Simulation summary

1. TaMoN in P4/nmm: DFT-r2SCAN electronic density of states near the Fermi level (within about 0.4 eV) 0.259 states/eV per atom
2. RbCuO2(100) surface in C2/c, 6.4 Å film: DFT-PBEsol calculated direct band gap 1.371 eV
3. Mg2Sn2GeO8 in C2/m, (100) surface, 10.0 Å film: DFT-r2SCAN conduction band minimum below the vacuum level 3.39 eV
4. CaY2Se4(110) surface in Imma, 5.8 Å film: DFT-HSE06 average nearest-neighbor distance 2.788 Å, slab thickness d between the centres of the outermost atoms 4.200 Å, shortest nearest-neighbor distance 2.754 Å
5. V3Si2(100) surface in P4/mbm, 6.3 Å film: DFT-PBEsol work function Φ 4.59 eV
6. Ta2NbO6(101) surface in P42/mnm, 8.6 Å film: DFT-HSE06 calculated direct band gap 0.706 eV
7. Cs2TlRuF6 in Fm-3m: DFT-r2SCAN max. atomic spin moment m_s 0.713 μ_B
8. NbSe2Br2 in C2/m, 2D slab, 1 layer: DFT (LDA) (remark: doubtful) hole eff. mass (directional harmonic avg.) 1.602 m0
9. Sr2ZnO2I2 in I4/mmm, 2D slab, 3 layers: r2SCAN+D3(BJ) conduction band minimum below the vacuum level 3.33 eV
10. Ti2GaC MAX phase in P63/mmc, Sc_{Ti} center, 1 in 16: DFT-r2SCAN lattice parameter a 3.083 Å, unit-cell parameter c 13.40 Å, ⟨d⟩ from the doped site to its 3 NNs 2.247 Å, ΔV_atom/V_atom 1.287 %
11. Cu2O(100) surface in Cmcm, 7.4 Å film: DFT-r2SCAN conduction band minimum below the vacuum level 4.19 eV [experiment: Cu2O (Pn-3m): electron affinity 3.1 eV (approximate value)]
12. HfTiSi in P4/nmm: r2SCAN+SOC mean atomic volume 17.1 Å^3/atom
13. Ba3NiGe2O8 in P-3m1: DFT-r2SCAN max. atomic spin moment m_s 1.725 μ_B
14. ZnGa2Se4 in P-42m, As substituting for Se, 1 in 16: DFT-HSE06 calculated maximum gap around the Fermi energy 1.310 eV, calculated energy gap between occupied and unoccupied states 1.310 eV, total magnetic moment per cell 1 μ_B, max. atomic spin moment m_s 0.424 μ_B [experiment: undoped ZnGa2Se4 (phase not stated): band gap 2.2 eV (298 K, approximate value)]
15. Mg2Rh in I4/mmm, V_{Mg} (q = 0) center, 27-atom cell, Mg-rich: PET-OMat-S (machine-learned potential) E_form 2.14 eV
16. GaF3 in R-3m: evGW0@r2SCAN calculated E_g 9.80 eV [experiment: GaF3 (R-3c): band gap 9.8 eV]
17. Cr2InTe4 in I41/amd, Sn substituting for Cr, 1 in 8: PBEsol+DMFT long-time d-shell moment in the paramagnet (maximum over sites) 3.666 μ_B, maximum equal-time d-shell moment 3.841 μ_B
18. Zr2Ti2CrN5 in R3m, Zr_{Cr} (q = 0) center, 40-atom cell: DFT-r2SCAN electronic density of states near the Fermi level (within about 0.4 eV) 0.322 states/eV per atom, spin polarisation near the Fermi level -4.46 %, max. atomic spin moment m_s 2.410 μ_B
19. Ca8Sb5Te in I-4: r2SCAN+SOC electronic density of states near the Fermi level (within about 0.4 eV) 0.427 states/eV per atom
20. CuAg3Ga2Al2Te8 in C2: DFT-HSE06 E_f -0.42 eV per atom
21. Ba2PdGa2 in C2/m, (001) surface, 10.6 Å film: DFT-PBEsol surface energy γ 0.57 J/m^2
22. Rh2PtAl4 in C2/m: DFT-PBEsol mean atomic volume 14.7 Å^3/atom
23. BaAgBi(11-20) surface in P-6m2, 9.7 Å film: vdW-DF2 work function Φ 3.63 eV
24. Nb2Mo8CuPtAl4 in Cm: DFT-r2SCAN mean atomic volume 15.4 Å^3/atom
25. VSn2S6 in R-3: optB86b-vdW (remark: doubtful: it includes the strain energy of another functional's geometry) E_f -0.64 eV per atom
26. Sc4Rh2NiGa in R-3m: DFT-r2SCAN lattice parameter a 4.570 Å, unit-cell parameter c 22.46 Å, volumetric mass density 6.303 g/cm3, average nearest-neighbor distance 2.738 Å, shortest nearest-neighbor distance 2.716 Å
27. La3In2Ge in P-3m1: PET-MAD-S 1.6 (machine-learned potential) E_f -0.68 eV per atom
28. Sr2Pt4Si3 in I-4m2: WC (remark: doubtful: it includes the strain energy of another functional's geometry) E_f -0.87 eV per atom
29. Cs2AgCuBr6(100) surface in I4/mmm, 7.4 Å film: HISS+SOC calculated direct band gap 1.675 eV
30. PdCuSn4 in Fmmm, Pd_{Cu} (q = 0) center, 24-atom cell, from the pure elements: r2SCAN+SOC (remark: doubtful: it includes the strain energy of another functional's geometry) E_form -1.28 eV
31. Mg2ZnBN3 in P63/mmc, V_{N} (q = 0) center (5-fold site), 42-atom cell, from the pure elements: MACE-MPA-0 (machine-learned potential) E_form 2.26 eV
32. Ba2Pd4AuGe3 in P-4m2, V_{Ge} (q = 0) center (4-fold site), 30-atom cell: DFT (LDA) electronic density of states near the Fermi level (within about 0.4 eV) 0.485 states/eV per atom